formula	space group	case	functional	remark	result
Na₂PSe₄Tl	I4̄2m, tetragonal	P = 2 GPa	HSE12s	-	computed smallest direct gap 2.814 eV
Ag₂GeHgSe₂Te₂	Fmm2, orthorhombic	uniaxial [100] strain of -3%	PET-MAD-S 1.6 (machine-learned potential)	-	volume 29.2 Å³/atom
Ba₃MoO₆	R3̄, rhombohedral	-	HSE06	-	volume 18.2 Å³/atom
Au₃MnNb₃Ti₃Zr₂	Cmm2, orthorhombic	-	r2SCAN	-	formation energy -0.24 eV/atom
AlB₂GaN₄	R3m, rhombohedral	-	DD-r2SCANH	-	computed band gap 4.67 eV
γ-Nb4N3	I4/mmm	-	GAM	-	volume 12.0 Å³/atom
AuBiTe₂	R3̄m, rhombohedral	-	rev-vdW-DF2	without LO-TO splitting	highest zone-center phonon frequency 118 cm-1
SeZr₂	P6₃/mmc, hexagonal	-	PBEsol	-	lowest optical phonon at the zone centre (negative if imaginary) 78.57 cm⁻¹
In₂RhSc₃	P4/mmm, tetragonal	-	PBEsol	-	lowest optical phonon at the zone centre (negative if imaginary) 75.29 cm⁻¹
MoNi	P4/mmm, tetragonal	-	PBEsol	-	density of states within about 0.2 eV of the Fermi level 1.151 states/eV per atom; mean Fermi velocity 3.801 10⁵ m/s; shear modulus (Hill average) 95.68 GPa; Young's modulus (Hill average) 255.7 GPa; elastic constant C11 457.6 GPa; elastic constant C12 112.5 GPa
Au₃W	Pmmm, orthorhombic	-	r2SCAN	-	lowest optical phonon at the zone centre (negative if imaginary) 49.71 cm⁻¹
antiperovskite Sr3NSb	Pm-3m	-1% biaxial strain in the (001) plane	AM05	-	energy relative to the unstrained cell 2.197 meV/atom; mean in-plane stress, positive in tension -1.258 GPa